1. Ca3LaTi4O12 in Pm, titanium-site vanadium (site 2 of 2), site fraction 1/8: r2SCAN meta-GGA (remark: doubtful: two programs disagree under PBEsol) largest local spin magnetic moment μ_spin 1.596 Bohr magnetons
2. Sc5Cu5O13 in P1: AK13 largest local spin magnetic moment μ_spin 0.548 Bohr magnetons
3. K2CuO2, (110)-cut slab, roughly 11 angstroms thick, using the ordered phase's crystallographic axes, outermost copper atoms replaced by nickel: HSE06 hybrid DFT largest local spin magnetic moment μ_spin 1.463 Bohr magnetons
4. RbFeS2O8 in P-3, neutral native iron interstitial (Fe_i), 36-atom supercell: r2SCAN meta-GGA (remark: not the ground state; doubtful: the run may have ended in a false, metastable or unconverged electronic or spin state) largest local spin magnetic moment μ_spin 3.772 Bohr magnetons
5. SmOF (010) surface in Pnma, slab thickness = 3.7 Å: r2SCAN meta-GGA largest local spin magnetic moment μ_spin 4.903 Bohr magnetons
6. Zr3VSe8 in R-3m, two-dimensional crystal, 1L: HSE06+D3(BJ) (remark: doubtful: the cells may be in different spin or electronic states, so their differences needn't come from the stated change) largest local spin magnetic moment μ_spin 1.225 Bohr magnetons
7. Ga3NPAs in P3m1, neutral gallium vacancy (V_Ga) (site 4 of 6), 36-atom supercell: r2SCAN meta-GGA largest local spin magnetic moment μ_spin 0.807 Bohr magnetons
8. Cs2NiP2S6 in P21/c: r2SCAN meta-GGA largest local spin magnetic moment μ_spin 1.454 Bohr magnetons
9. VSn2PtS8 in Cm, sheet, 1 layer: r2SCAN+D3(BJ) largest local spin magnetic moment μ_spin 1.147 Bohr magnetons
10. Na2PuCl6 in C2/m: LDA+U largest local spin magnetic moment μ_spin 4.335 Bohr magnetons
11. Ba3W2O9 in R-3c, tungsten-site iridium (Ir_W), site fraction 1/4: DFT (PBEsol) (remark: doubtful: differences from other cells or methods may come from unequal k-meshes, smearings or other settings) largest local spin magnetic moment μ_spin 1.118 Bohr magnetons
12. CuZn2P2O8 (001) surface in P-1, slab thickness = 6.1 Å: r2SCAN meta-GGA largest local spin magnetic moment μ_spin 0.684 Bohr magnetons
13. CsRbSnI6 in F-43m, tin-site iron (Fe_Sn), site fraction 1/4: TPSSh largest local spin magnetic moment μ_spin 3.543 Bohr magnetons
14. TiV7O16 in P1: BEEF-vdW largest local spin magnetic moment μ_spin 1.080 Bohr magnetons
15. Mg2NiBr6 in C2/m, sheet, 1 layer: LDA (VWN) largest local spin magnetic moment μ_spin 1.359 Bohr magnetons
16. Cs2NpBr6 in Fm-3m: HSE06 hybrid DFT largest local spin magnetic moment μ_spin 3.197 Bohr magnetons
17. MgZrTiO5 in Cmc21, Nb substituting for Ti, 1 in 6: r2SCAN+D3(BJ)-ATM largest local spin magnetic moment μ_spin 0.240 Bohr magnetons
18. VH4O2ICl in Cm: DD-r2SCANH (remark: not the ground state) largest local spin magnetic moment μ_spin 2.692 Bohr magnetons
19. MnGa2O4 (010) surface in C2/m, slab thickness = 6.0 Å: HSE06 hybrid DFT (remark: not the ground state) largest local spin magnetic moment μ_spin 4.373 Bohr magnetons
20. MnPt3O8 in R-3m: r2SCAN+rVV10 (remark: not the ground state) largest local spin magnetic moment μ_spin 2.781 Bohr magnetons, directionally averaged hole effective mass (harmonic mean) 7.111 m₀
21. SrZrO3 in Pnma, zirconium-site molybdenum (Mo_Zr), Mo doping level: 12.5%: HSE06 hybrid DFT (remark: doubtful: differences from other cells or methods may come from unequal k-meshes, smearings or other settings) largest local spin magnetic moment μ_spin 1.229 Bohr magnetons
22. CaIrO3 (0001) surface in R-3, slab thickness = 9.7 Å: HSE06 hybrid DFT largest local spin magnetic moment μ_spin 0.556 Bohr magnetons
23. MnPt2Se6, two-dimensional crystal: DFT (PBEsol) largest local spin magnetic moment μ_spin 2.997 Bohr magnetons
24. NpSe3 in P21/m, two-dimensional crystal, 2L: HSE06+D3(BJ) largest local spin magnetic moment μ_spin 3.094 Bohr magnetons
25. PuRu2Si2 (100) surface in I4/mmm, slab thickness = 8.2 Å: DFT (PBEsol) (remark: doubtful: the result may have an error that comes from the set-up or the analysis) largest local spin magnetic moment μ_spin 4.967 Bohr magnetons
26. VGeO4 (110) surface in I41md, slab thickness = 6.6 Å: HSE06 hybrid DFT largest local spin magnetic moment μ_spin 1.043 Bohr magnetons
27. double perovskite Sr2GdRuO6: DFT (PBEsol) (remark: not the ground state) largest local spin magnetic moment μ_spin 6.840 Bohr magnetons
28. K2MnH6 (110) surface in Fm-3m, slab thickness = 5.7 Å: r2SCAN+SOC largest local spin magnetic moment μ_spin 3.137 Bohr magnetons, max. abs. orbital moment on a single atom 0.003 Bohr magnetons
29. MnBr2 in P63mc: HSE06 hybrid DFT largest local spin magnetic moment μ_spin 4.552 Bohr magnetons [measured: MnBr2 (trigonal, P-3m1): ordered moment = 5 μB (for Mn, 1.35 K)]
30. Mn3Ga2Al (100) surface in Cmmm, slab thickness = 7.6 Å: DFT (PBEsol) largest local spin magnetic moment μ_spin 2.878 Bohr magnetons
31. Ba8AgAs5 in I-4, Ge substituting for As (site 1 of 2), 20% Ge: r2SCAN meta-GGA (remark: doubtful: differences from other cells or methods may come from unequal k-meshes, smearings or other settings) largest local spin magnetic moment μ_spin 0.520 Bohr magnetons
32. FeNb2Te3S3 in Cm: HSE06 hybrid DFT largest local spin magnetic moment μ_spin 2.922 Bohr magnetons